| crystal | space group | functional | 400–700 nm absorption cross section per volume of a sphere in water in the small-particle limit [μm²/μm³] | 700–1350 nm absorption cross section per volume of a sphere in water in the small-particle limit [μm²/μm³] |
|---|---|---|---|---|
| TaNb$_{4}$Au | P2/m, monoclinic | r2SCAN meta-GGA | 13 | 3.3 |
| Y$_{2}$PdAu$_{3}$ | Pmm2, orthorhombic | r2SCAN meta-GGA | 23 | 7.8 |
| ZrV$_{2}$Al$_{4}$ | I4/mmm, tetragonal | r2SCAN meta-GGA | 14 | 4.3 |
| Sc$_{4}$Ru$_{2}$PdGa | R$\bar{3}$m, rhombohedral | r2SCAN meta-GGA | 17 | 7.1 |
| Lu3Ni8Al | P63/mmc | r2SCAN meta-GGA | 17 | 4.4 |
| Ca$_{3}$AgAl$_{3}$ | C2/m, monoclinic | r2SCAN meta-GGA | 29 | 5.9 |
| TiVAl$_{2}$ | I4/mmm, tetragonal | r2SCAN meta-GGA | 14 | 5.1 |
| HfPdPtZn | I$\bar{4}$m2, tetragonal | r2SCAN meta-GGA | 13 | 4.3 |
| Sc$_{3}$NiPd$_{2}$ | P4/mmm, tetragonal | r2SCAN meta-GGA | 27 | 7.7 |
| LaY$_{2}$Ni$_{4}$Ga$_{2}$ | C2/m, monoclinic | r2SCAN meta-GGA | 19 | 5.7 |
| PdAg$_{2}$Al$_{6}$ | Immm, orthorhombic | r2SCAN meta-GGA | 20 | 1.9 |
| Ca2Cu3Zn4Al | P-4m2 | r2SCAN meta-GGA | 27 | 2.7 |
| Co2CuSi2 | P4/mbm | r2SCAN meta-GGA | 15 | 6.0 |
| TbH$_{3}$ (terbium(III) hydride) | P$\bar{3}$c1, trigonal | r2SCAN meta-GGA | 3.9 | 0.01 |
| La$_{5}$ON$_{4}$ | Immm, orthorhombic | r2SCAN meta-GGA | 8.5 | 20 |
| Ca$_{2}$Rh$_{3}$Ga | R$\bar{3}$m, rhombohedral | r2SCAN meta-GGA | 20 | 4.9 |
| YRh$_{3}$In$_{2}$ | P$\bar{3}$m1, trigonal | r2SCAN meta-GGA | 16 | 5.6 |
| BaLaRuIn$_{2}$ | P4/mmm, tetragonal | r2SCAN meta-GGA | 14 | 7.3 |
| SrPtAl$_{9}$ | P6$_{3}$/mmc, hexagonal | r2SCAN meta-GGA | 8.6 | 3.3 |
| Zr$_{4}$AuGe | P4/mcc, tetragonal | r2SCAN meta-GGA | 18 | 5.3 |
| CaCuAu | P$\bar{6}$m2, hexagonal | r2SCAN meta-GGA | 22 | 12 |
| Zr$_{4}$Au$_{2}$In$_{5}$ | P2/m, monoclinic | r2SCAN meta-GGA | 13 | 4.9 |
| LaPdZn$_{4}$ | Pmma, orthorhombic | r2SCAN meta-GGA | 18 | 5.5 |
| Sr$_{2}$LaIn$_{2}$Sb$_{4}$ | C2/m, monoclinic | r2SCAN+rVV10 | 11 | 5.0 |